Calculated properties

[hybrid DFT (HSE06)] β-SiC, carbon divacancy (Va_C–Va_C), in its lowest form at each charge (remark: not checked against measurements): formation enthalpy change ΔHf of the defect (q = +1, EF = E_VBM) at -1.5% hydrostatic volumetric strain = -79 meV, formation enthalpy change ΔHf of the defect (q = +1, EF = E_VBM) at +1.5% hydrostatic volumetric strain = 58 meV, ΔEf at -2% biaxial strain in the (001) plane, lowest-energy defect orientation, q = +1, EF = E_VBM = -193 meV, ΔEf at +2% biaxial strain in the (001) plane, lowest-energy defect orientation, q = +1, EF = E_VBM = 146 meV, strain-induced shift in formation energy for the lowest-energy defect orientation, uniaxial stress along [110], -1% strain, q = +1, EF = E_VBM = -131 meV, strain-induced shift in formation energy for the lowest-energy defect orientation, uniaxial stress along [110], +1% strain, q = +1, EF = E_VBM = -64 meV
[hybrid DFT (HSE06)] rutile GeO2, Y on the Ge site, in its lowest form at each charge (remark: the supercell may bias an open shell's anisotropy; not checked against measurements): change in defect formation energy at -1.5% volumetric strain under hydrostatic deformation, charge state 0 = 386 meV, change in defect formation energy at +1.5% volumetric strain under hydrostatic deformation, charge state 0 = -376 meV, formation energy at -2% (001) biaxial strain relative to the unstrained crystal, q = 0 = 564 meV, formation energy at +2% (001) biaxial strain relative to the unstrained crystal, q = 0 = -473 meV, formation energy relative to the unstrained crystal at -1% strain under [100] uniaxial stress, defect charge 0 = 69 meV, formation energy relative to the unstrained crystal at +1% strain under [100] uniaxial stress, defect charge 0 = -75 meV
[hybrid DFT (HSE06)] α-Al2O3, Zr on the Al site, in its lowest form at each charge (remark: the supercell may bias an open shell's anisotropy; not checked against measurements): change in defect formation energy at -1.5% volumetric strain under hydrostatic deformation, charge state 0 = 293 meV, change in defect formation energy at +1.5% volumetric strain under hydrostatic deformation, charge state 0 = -285 meV, formation energy at -2% (001) biaxial strain relative to the unstrained crystal, q = 0 = 707 meV, formation energy at +2% (001) biaxial strain relative to the unstrained crystal, q = 0 = -687 meV, ΔE_form (-1% strain, uniaxial stress ∥ [100], q = 0, most stable orientation) = 111 meV, ΔE_form (+1% strain, uniaxial stress ∥ [100], q = 0, most stable orientation) = -131 meV
[DFT-PBEsol] fluorite-type CoSi2, In on the Si site (remark: not checked against measurements): ΔEf at a hydrostatic volume change ΔV/V0 = -1.5% = 188 meV, ΔEf at a hydrostatic volume change ΔV/V0 = +1.5% = -182 meV, strain-induced change in formation energy, (001) biaxial strain of -2% = 199 meV, strain-induced change in formation energy, (001) biaxial strain of +2% = -180 meV, change in defect formation energy at -1% strain under uniaxial stress along [100] = 31 meV, change in defect formation energy at +1% strain under uniaxial stress along [100] = -29 meV
[hybrid DFT (HSE06)] α-quartz SiO2 (space group #154), C on the O site, in its lowest form at each charge (remark: not checked against measurements): formation enthalpy change ΔHf of the defect (q = -2, EF = E_VBM) at -1.5% hydrostatic volumetric strain = 11 meV, formation enthalpy change ΔHf of the defect (q = -2, EF = E_VBM) at +1.5% hydrostatic volumetric strain = -11 meV, ΔE_form (-2% biaxial strain, (001) plane, q = -2, EF at VBM) = 29 meV, ΔE_form (+2% biaxial strain, (001) plane, q = -2, EF at VBM) = -47 meV, strain-induced shift in formation energy for the lowest-energy defect orientation, uniaxial stress along [100], -1% strain, q = -2, EF = E_VBM = -19 meV, strain-induced shift in formation energy for the lowest-energy defect orientation, uniaxial stress along [100], +1% strain, q = -2, EF = E_VBM = -52 meV
[hybrid DFT (HSE06)] c-Si, Ga–In complex (Ga_Si–In_Si), in its lowest form at each charge: change in defect formation energy at -1.5% volumetric strain under hydrostatic deformation, charge state 0 = 148 meV, change in defect formation energy at +1.5% volumetric strain under hydrostatic deformation, charge state 0 = -148 meV, ΔEf at -2% biaxial strain in the (001) plane, lowest-energy defect orientation, q = 0 = 180 meV, ΔEf at +2% biaxial strain in the (001) plane, lowest-energy defect orientation, q = 0 = -294 meV, ΔE_form (-1% strain, uniaxial stress ∥ [110], q = 0, most stable orientation) = -3 meV, ΔE_form (+1% strain, uniaxial stress ∥ [110], q = 0, most stable orientation) = -104 meV
[hybrid DFT (HSE06)] β-Si3N4 (space group #176), Si on the N site, in its lowest form at each charge (remark: not checked against measurements): formation enthalpy change ΔHf of the defect (q = -1, EF = E_VBM) at -1.5% hydrostatic volumetric strain = 278 meV, formation enthalpy change ΔHf of the defect (q = -1, EF = E_VBM) at +1.5% hydrostatic volumetric strain = -288 meV, ΔE_form (-2% biaxial strain, (001) plane, q = -1, EF at VBM) = 453 meV, ΔE_form (+2% biaxial strain, (001) plane, q = -1, EF at VBM) = -524 meV, strain-induced shift in formation energy for the lowest-energy defect orientation, uniaxial stress along [100], -1% strain, q = -1, EF = E_VBM = -113 meV, strain-induced shift in formation energy for the lowest-energy defect orientation, uniaxial stress along [100], +1% strain, q = -1, EF = E_VBM = -219 meV
[hybrid DFT (HSE06)] wurtzite AlN, Pt on the Al site, in its lowest form at each charge (remark: a doubtful electronic state; not checked against measurements): formation enthalpy change ΔHf of the defect (q = -1, EF = E_VBM) at -1.5% hydrostatic volumetric strain = 175 meV, formation enthalpy change ΔHf of the defect (q = -1, EF = E_VBM) at +1.5% hydrostatic volumetric strain = -172 meV, ΔE_form (+2% biaxial strain, (001) plane, q = -1, EF at VBM) = -555 meV, strain-induced shift in formation energy for the lowest-energy defect orientation, uniaxial stress along [100], -1% strain, q = -1, EF = E_VBM = 62 meV, strain-induced shift in formation energy for the lowest-energy defect orientation, uniaxial stress along [100], +1% strain, q = -1, EF = E_VBM = -136 meV
[hybrid DFT (HSE06)] monoclinic HfO2 (space group P21/c), vacancy of O next to interstitial H, in its lowest form at each charge (remark: not checked against measurements): formation enthalpy change ΔHf of the defect (q = -1, EF = E_VBM) at -1.5% hydrostatic volumetric strain = 22 meV, formation enthalpy change ΔHf of the defect (q = -1, EF = E_VBM) at +1.5% hydrostatic volumetric strain = -4 meV, ΔE_form (-2% biaxial strain, (001) plane, q = -1, EF at VBM) = 140 meV, ΔE_form (+2% biaxial strain, (001) plane, q = -1, EF at VBM) = -133 meV, change in defect formation energy at -1% strain under uniaxial stress along [100], charge state -1, Fermi level at the VBM = 70 meV, change in defect formation energy at +1% strain under uniaxial stress along [100], charge state -1, Fermi level at the VBM = -67 meV
[DFT-PBEsol] Rh (space group Fm-3m), Li on Rh's site (remark: this method missed its lab check): ΔEf at a hydrostatic volume change ΔV/V0 = -1.5% = -57 meV, ΔEf at a hydrostatic volume change ΔV/V0 = +1.5% = 45 meV, strain-induced change in formation energy, (111) biaxial strain of -2% = -150 meV, strain-induced change in formation energy, (111) biaxial strain of +2% = 55 meV, change in defect formation energy at -1% strain under uniaxial stress along [100] = -18 meV, change in defect formation energy at +1% strain under uniaxial stress along [100] = 9 meV
[hybrid DFT (HSE06)] hexagonal La2O3 (space group #164), Ge–vacancy complex (Ge_La–Va_O), in its lowest form at each charge (remark: not checked against measurements): formation enthalpy change ΔHf of the defect (q = +1, EF = E_VBM) at -1.5% hydrostatic volumetric strain = 7 meV, formation enthalpy change ΔHf of the defect (q = +1, EF = E_VBM) at +1.5% hydrostatic volumetric strain = -31 meV, ΔE_form (-2% biaxial strain, (001) plane, q = +1, EF at VBM) = -428 meV, ΔE_form (+2% biaxial strain, (001) plane, q = +1, EF at VBM) = 296 meV, strain-induced shift in formation energy for the lowest-energy defect orientation, uniaxial stress along [100], -1% strain, q = +1, EF = E_VBM = -18 meV, strain-induced shift in formation energy for the lowest-energy defect orientation, uniaxial stress along [100], +1% strain, q = +1, EF = E_VBM = 29 meV
[hybrid DFT (HSE06)] diamond-cubic Ge, H–O complex (H_i–O_i), in its lowest form at each charge: formation enthalpy change ΔHf of the defect (q = +1, EF = E_VBM) at -1.5% hydrostatic volumetric strain = 133 meV, formation enthalpy change ΔHf of the defect (q = +1, EF = E_VBM) at +1.5% hydrostatic volumetric strain = -128 meV, ΔEf at -2% biaxial strain in the (001) plane, lowest-energy defect orientation, q = +1, EF = E_VBM = 319 meV, ΔEf at +2% biaxial strain in the (001) plane, lowest-energy defect orientation, q = +1, EF = E_VBM = -52 meV, strain-induced shift in formation energy for the lowest-energy defect orientation, uniaxial stress along [110], -1% strain, q = +1, EF = E_VBM = 77 meV, strain-induced shift in formation energy for the lowest-energy defect orientation, uniaxial stress along [110], +1% strain, q = +1, EF = E_VBM = -54 meV
[DFT-PBEsol] fcc Ir, substitutional Ta (remark: this method missed its lab check): ΔEf at a hydrostatic volume change ΔV/V0 = -1.5% = 101 meV, ΔEf at a hydrostatic volume change ΔV/V0 = +1.5% = -98 meV, strain-induced change in formation energy, (111) biaxial strain of -2% = 208 meV, strain-induced change in formation energy, (111) biaxial strain of +2% = -190 meV, change in defect formation energy at -1% strain under uniaxial stress along [100] = 28 meV, change in defect formation energy at +1% strain under uniaxial stress along [100] = -30 meV
[DFT-PBEsol] Mo (space group Im-3m), Re on Mo's site (remark: this method missed its lab check): ΔEf at a hydrostatic volume change ΔV/V0 = -1.5% = -20 meV, ΔEf at a hydrostatic volume change ΔV/V0 = +1.5% = 21 meV, strain-induced change in formation energy, (110) biaxial strain of -2% = -25 meV, strain-induced change in formation energy, (110) biaxial strain of +2% = 33 meV, change in defect formation energy at -1% strain under uniaxial stress along [100] = -7 meV, change in defect formation energy at +1% strain under uniaxial stress along [100] = 6 meV
[DFT-PBEsol] MnP-type NiSi (space group #62), Sc on the Ni site (remark: not checked against measurements): ΔEf at a hydrostatic volume change ΔV/V0 = -1.5% = 224 meV, ΔEf at a hydrostatic volume change ΔV/V0 = +1.5% = -220 meV, strain-induced change in formation energy, (001) biaxial strain of -2% = 204 meV, strain-induced change in formation energy, (001) biaxial strain of +2% = -271 meV, change in defect formation energy at -1% strain under uniaxial stress along [100] = 40 meV, change in defect formation energy at +1% strain under uniaxial stress along [100] = -41 meV
[hybrid DFT (HSE06)] diamond (C), substitutional Ru, in its lowest form at each charge: formation enthalpy change ΔHf of the defect (q = -1, EF = E_VBM) at -1.5% hydrostatic volumetric strain = 564 meV, formation enthalpy change ΔHf of the defect (q = -1, EF = E_VBM) at +1.5% hydrostatic volumetric strain = -551 meV, ΔEf at -2% biaxial strain in the (001) plane, lowest-energy defect orientation, q = -1, EF = E_VBM = 1160 meV, ΔEf at +2% biaxial strain in the (001) plane, lowest-energy defect orientation, q = -1, EF = E_VBM = -1584 meV, strain-induced shift in formation energy for the lowest-energy defect orientation, uniaxial stress along [110], -1% strain, q = -1, EF = E_VBM = 243 meV, strain-induced shift in formation energy for the lowest-energy defect orientation, uniaxial stress along [110], +1% strain, q = -1, EF = E_VBM = -424 meV